When an O atom (neighbours Zn at 1.89 Å (which has 3 O), Zn at 1.96 Å (4 O), Zn at 2.00 Å (4 O), Zn at 2.04 Å (4 O); 2.74 Å from the defect) at an O vacancy (charge +2; the missing O was bonded to 1 In and 3 Zn; nearest metals Zn at 2.0 Å, Zn at 2.5 Å, In at 2.5 Å, Zn at 2.9 Å and Zn at 3.2 Å) in a-InGaZnO4 at a low density of 4.75 g/cm³ (1 eV line broadening, absolute energy scale set by the measured peak of ZnO) is calculated with r2SCAN with a full core hole (remark: such values missed their lab check; a learned potential made the glass), the onset of the O K-edge absorption (where the cross-section reaches 0.25 Mb) is 531.99 eV, the centroid of the O K-edge absorption (over 528 to 548 eV) is 538.71 eV, the peak energy of the O K-edge absorption (1st of 3 peaks) is 534.2 eV, the peak energy of the O K-edge absorption (2nd of 3 peaks) is 537.1 eV and the peak energy of the O K-edge absorption (3rd of 3 peaks) is 546.9 eV. When the O atom (of those within 4 Å) whose 1s level changes most at an O vacancy (charge 0) in amorphous In-Zn-O with In:Zn = 1:2 is calculated with r2SCAN with half a core hole (remark: such values missed their lab check; a learned potential made the glass; some sites may ionize in a larger cell; some sites aren't minima in HSE06; some sites include a lasting rearrangement of the glass), the onset of the O K-edge absorption (where the cross-section reaches 0.25 Mb, with 1 eV broadening, calibrated to ZnO's measured peak, mean over 26 sites) is 531.22 eV, the onset of the O K-edge absorption (where the cross-section reaches 0.25 Mb, with 1 eV broadening, calibrated to ZnO's measured peak, lowest of 26 sites) is 530.71 eV, the onset of the O K-edge absorption (where the cross-section reaches 0.25 Mb, with 1 eV broadening, calibrated to ZnO's measured peak, highest of 26 sites) is 532.00 eV, the scatter (1σ) of the onset of the O K-edge absorption (over 26 sites) is 0.38 eV, the onset of the O K-edge absorption (where the cross-section reaches 0.25 Mb, with 1 eV broadening, calibrated to ZnO's measured peak, mean over the 8 sites where it's bonded to 2 In and 2 Zn) is 531.02 eV and the onset of the O K-edge absorption (where the cross-section reaches 0.25 Mb, with 1 eV broadening, calibrated to ZnO's measured peak, mean over the 3 sites where it's bonded to 1 In and 2 Zn) is 531.11 eV. When an O atom (neighbours Ga at 1.82 Å (which has 4 O), Zn at 1.95 Å (4 O), Ga at 1.98 Å (5 O)) in amorphous In-Ga-Zn-O (In:Ga:Zn = 3:2:1) (defect-free quenched configuration #6, spectral broadening 1 eV, measured ZnO peak used as the energy calibration standard) is calculated with r2SCAN with half a core hole (remark: such values missed their lab check; a learned potential made the glass), the onset of the O K-edge absorption (where the cross-section reaches 0.25 Mb) is 532.36 eV, the centroid of the O K-edge absorption (over 528 to 548 eV) is 538.95 eV, the peak energy of the O K-edge absorption (1st of 3 peaks) is 536.2 eV, the peak energy of the O K-edge absorption (2nd of 3 peaks) is 540.3 eV and the peak energy of the O K-edge absorption (3rd of 3 peaks) is 545.9 eV. When an O atom (neighbours In at 2.05 Å (which has 6 O), In at 2.08 Å (6 O), In at 2.15 Å (6 O), Zn at 2.49 Å (5 O)) in amorphous In-Ga-Zn-O (In:Ga:Zn = 1:1:2) (defect-free quenched configuration #5, spectral broadening 1 eV, measured ZnO peak used as the energy calibration standard) is calculated with r2SCAN with a full core hole (remark: such values missed their lab check; a learned potential made the glass), the onset of the O K-edge absorption (where the cross-section reaches 0.25 Mb) is 531.61 eV, the centroid of the O K-edge absorption (over 528 to 548 eV) is 538.16 eV, the peak energy of the O K-edge absorption (1st of 2 peaks) is 533.6 eV and the peak energy of the O K-edge absorption (2nd of 2 peaks) is 537.6 eV. When an O atom (of a hydroxyl; neighbours Zn at 2.14 Å (which has 5 O), In at 2.17 Å (6 O), In at 2.22 Å (6 O); H at 0.980 Å; 0.98 Å from the defect) at interstitial H (charge +1; as a hydroxyl; nearest metals In at 2.6 Å, In at 2.6 Å, Zn at 2.7 Å, Zn at 2.8 Å and Zn at 3.0 Å) in amorphous In-Zn-O with In:Zn = 2:1 (1 eV line broadening, absolute energy scale set by the measured peak of ZnO) is calculated with LAK with a full core hole on r2SCAN geometries (remark: such values missed their lab check; a learned potential made the glass; includes a lasting rearrangement of the glass), the onset of the O K-edge absorption (where the cross-section reaches 0.25 Mb) is 533.72 eV, the centroid of the O K-edge absorption (over 528 to 548 eV) is 539.21 eV, the peak energy of the O K-edge absorption (1st of 2 peaks) is 536.3 eV and the peak energy of the O K-edge absorption (2nd of 2 peaks) is 541.5 eV. We ran r2SCAN with a full core hole on an O atom (neighbours Ga at 1.84 Å (which has 4 O), Zn at 2.00 Å (4 O), In at 2.14 Å (6 O), In at 2.36 Å (6 O)) in amorphous In-Ga-Zn-O (In:Ga:Zn = 2:1:3) (defect-free quenched configuration #5, spectral broadening 1 eV, measured ZnO peak used as the energy calibration standard) (remark: such values missed their lab check; a learned potential made the glass) and found that its onset of the O K-edge absorption (where the cross-section reaches 0.25 Mb) is 532.29 eV, its centroid of the O K-edge absorption (over 528 to 548 eV) is 538.40 eV, its peak energy of the O K-edge absorption (1st of 3 peaks) is 534.2 eV, its peak energy of the O K-edge absorption (2nd of 3 peaks) is 537.9 eV and its peak energy of the O K-edge absorption (3rd of 3 peaks) is 540.9 eV. When an O atom (of a hydroxyl; neighbours In at 2.23 Å (which has 6 O), In at 2.30 Å (6 O), In at 2.48 Å (6 O); H at 0.974 Å; 0.97 Å from the defect) at interstitial H (charge +1; as a hydroxyl; nearest metals In at 2.6 Å, Zn at 2.7 Å, In at 2.8 Å, In at 2.8 Å and Ga at 2.9 Å) in amorphous In-Ga-Zn-O (In:Ga:Zn = 5:1:6) (1 eV line broadening, absolute energy scale set by the measured peak of ZnO) is calculated with r2SCAN with half a core hole (remark: such values missed their lab check; a learned potential made the glass), the onset of the O K-edge absorption (where the cross-section reaches 0.25 Mb) is 533.29 eV, the centroid of the O K-edge absorption (over 528 to 548 eV) is 539.58 eV, the peak energy of the O K-edge absorption (1st of 3 peaks) is 535.1 eV, the peak energy of the O K-edge absorption (2nd of 3 peaks) is 536.9 eV and the peak energy of the O K-edge absorption (3rd of 3 peaks) is 538.9 eV. When an O atom (neighbours Ga at 1.87 Å (which has 4 O), In at 2.00 Å (4 O), In at 2.25 Å (5 O); 2.16 Å from the defect) at an O vacancy (charge +2; the missing O was bonded to 3 In and 1 Ga; nearest metals In at 2.3 Å, Ga at 2.4 Å, In at 2.6 Å, In at 2.8 Å and In at 3.8 Å) in amorphous In-Ga-O with In:Ga = 1:1 (1 eV line broadening, absolute energy scale set by the measured peak of ZnO) is calculated with r2SCAN with half a core hole (remark: such values missed their lab check; a learned potential made the glass), the onset of the O K-edge absorption (where the cross-section reaches 0.25 Mb) is 530.91 eV, the centroid of the O K-edge absorption (over 528 to 548 eV) is 538.46 eV, the peak energy of the O K-edge absorption (1st of 4 peaks) is 533.2 eV, the peak energy of the O K-edge absorption (2nd of 4 peaks) is 534.9 eV, the peak energy of the O K-edge absorption (3rd of 4 peaks) is 540.0 eV and the peak energy of the O K-edge absorption (4th of 4 peaks) is 546.1 eV. We ran LAK with a full core hole on r2SCAN geometries on an O atom (neighbours Ga at 1.91 Å (which has 4 O), Ga at 1.92 Å (4 O), Ga at 1.98 Å (4 O); 2.19 Å from the defect) at an O vacancy (charge +2; the missing O was bonded to 3 Ga; nearest metals Ga at 1.8 Å, Ga at 1.8 Å, Ga at 2.3 Å, Zn at 3.3 Å and Zn at 3.4 Å) in amorphous Ga-Zn-O with Ga:Zn = 1:1 (1 eV line broadening, absolute energy scale set by the measured peak of ZnO) (remark: such values missed their lab check; a learned potential made the glass; includes a lasting rearrangement of the glass) and found that its onset of the O K-edge absorption (where the cross-section reaches 0.25 Mb) is 532.79 eV, its centroid of the O K-edge absorption (over 528 to 548 eV) is 538.41 eV, its peak energy of the O K-edge absorption (1st of 2 peaks) is 534.2 eV and its peak energy of the O K-edge absorption (2nd of 2 peaks) is 536.5 eV. We ran r2SCAN with a full core hole on an O atom (neighbours Zn at 2.03 Å (which has 5 O), In at 2.11 Å (5 O), In at 2.16 Å (6 O), In at 2.28 Å (7 O)) in amorphous In-Ga-Zn-O (In:Ga:Zn = 10:1:1) (defect-free quenched configuration #6, spectral broadening 1 eV, measured ZnO peak used as the energy calibration standard) (remark: such values missed their lab check; a learned potential made the glass) and found that its onset of the O K-edge absorption (where the cross-section reaches 0.25 Mb) is 531.37 eV, its centroid of the O K-edge absorption (over 528 to 548 eV) is 538.62 eV, its peak energy of the O K-edge absorption (1st of 3 peaks) is 534.0 eV, its peak energy of the O K-edge absorption (2nd of 3 peaks) is 538.3 eV and its peak energy of the O K-edge absorption (3rd of 3 peaks) is 545.6 eV. We ran r2SCAN with half a core hole on an O atom (neighbours Ga at 1.83 Å (which has 4 O), Ga at 1.90 Å (5 O), Zn at 1.92 Å (4 O)) in amorphous In-Ga-Zn-O (In:Ga:Zn = 1:2:1) (defect-free quenched configuration #5, spectral broadening 1 eV, measured ZnO peak used as the energy calibration standard) (remark: such values missed their lab check; a learned potential made the glass) and found that its onset of the O K-edge absorption (where the cross-section reaches 0.25 Mb) is 532.56 eV, its centroid of the O K-edge absorption (over 528 to 548 eV) is 539.40 eV, its peak energy of the O K-edge absorption (1st of 2 peaks) is 538.5 eV and its peak energy of the O K-edge absorption (2nd of 2 peaks) is 545.6 eV. We ran LAK with a full core hole on r2SCAN geometries on an O atom (of a hydroxyl; neighbours Ga at 1.88 Å (which has 4 O), Ga at 1.94 Å (5 O); H at 0.976 Å; 0.98 Å from the defect) at interstitial H (charge +1; as a hydroxyl; nearest metals Ga at 2.5 Å, Ga at 2.5 Å, Ga at 2.8 Å, Ga at 2.9 Å and Ga at 3.2 Å) in non-crystalline Ga2O3 (1 eV line broadening, absolute energy scale set by the measured peak of ZnO) (remark: such values missed their lab check; a learned potential made the glass; includes a lasting rearrangement of the glass) and found that its onset of the O K-edge absorption (where the cross-section reaches 0.25 Mb) is 534.33 eV, its centroid of the O K-edge absorption (over 528 to 548 eV) is 539.62 eV, its peak energy of the O K-edge absorption (1st of 2 peaks) is 536.2 eV and its peak energy of the O K-edge absorption (2nd of 2 peaks) is 538.4 eV. When an O atom (neighbours Ga at 1.92 Å (which has 4 O), In at 2.05 Å (5 O), In at 2.14 Å (6 O)) in amorphous In-Ga-O with In:Ga = 1:2 (defect-free quenched configuration #2, spectral broadening 1 eV, measured ZnO peak used as the energy calibration standard) is calculated with LAK with a full core hole on r2SCAN geometries (remark: such values missed their lab check; a learned potential made the glass), the onset of the O K-edge absorption (where the cross-section reaches 0.25 Mb) is 531.31 eV, the centroid of the O K-edge absorption (over 528 to 548 eV) is 538.63 eV, the peak energy of the O K-edge absorption (1st of 3 peaks) is 534.2 eV, the peak energy of the O K-edge absorption (2nd of 3 peaks) is 539.4 eV and the peak energy of the O K-edge absorption (3rd of 3 peaks) is 544.6 eV. When an O atom (neighbours Ga at 1.83 Å (which has 4 O), In at 2.07 Å (6 O), In at 2.19 Å (5 O)) in amorphous In-Ga-Zn oxide (In:Ga:Zn = 2:3:1) (defect-free, quenched sample 6, 1 eV broadening, energy scale calibrated to ZnO's measured peak) is calculated with LAK with a full core hole on r2SCAN geometries (remark: such values missed their lab check; a learned potential made the glass), the onset of the O K-edge absorption (where the cross-section reaches 0.25 Mb) is 531.63 eV, the centroid of the O K-edge absorption (over 528 to 548 eV) is 538.58 eV, the peak energy of the O K-edge absorption (1st of 4 peaks) is 534.6 eV, the peak energy of the O K-edge absorption (2nd of 4 peaks) is 538.6 eV, the peak energy of the O K-edge absorption (3rd of 4 peaks) is 541.4 eV and the peak energy of the O K-edge absorption (4th of 4 peaks) is 544.3 eV. When an O atom (neighbours Ga at 1.80 Å (which has 4 O), Zn at 1.92 Å (4 O), Zn at 1.93 Å (5 O)) in amorphous Ga-Zn-O with Ga:Zn = 2:1 (defect-free quenched configuration #2, spectral broadening 1 eV, measured ZnO peak used as the energy calibration standard) is calculated with r2SCAN with half a core hole (remark: such values missed their lab check; a learned potential made the glass), the onset of the O K-edge absorption (where the cross-section reaches 0.25 Mb) is 532.22 eV, the centroid of the O K-edge absorption (over 528 to 548 eV) is 539.04 eV, the peak energy of the O K-edge absorption (1st of 2 peaks) is 538.4 eV and the peak energy of the O K-edge absorption (2nd of 2 peaks) is 546.5 eV. When an O atom (of a hydroxyl; neighbours Zn at 2.04 Å (which has 4 O), Zn at 2.05 Å (4 O), In at 2.21 Å (6 O); H at 1.005 Å; 1.01 Å from the defect) at interstitial H (charge +1; as a hydroxyl; nearest metals Zn at 2.3 Å, Zn at 2.4 Å, In at 2.7 Å, Zn at 2.9 Å and Zn at 3.2 Å) in amorphous In-Zn oxide (In:Zn = 1:3) (1 eV broadening, energy scale calibrated to ZnO's measured peak) is calculated with r2SCAN with a full core hole (remark: such values missed their lab check; a learned potential made the glass; includes a lasting rearrangement of the glass), the onset of the O K-edge absorption (where the cross-section reaches 0.25 Mb) is 533.42 eV, the centroid of the O K-edge absorption (over 528 to 548 eV) is 539.70 eV, the peak energy of the O K-edge absorption (1st of 3 peaks) is 537.7 eV, the peak energy of the O K-edge absorption (2nd of 3 peaks) is 540.0 eV and the peak energy of the O K-edge absorption (3rd of 3 peaks) is 547.2 eV.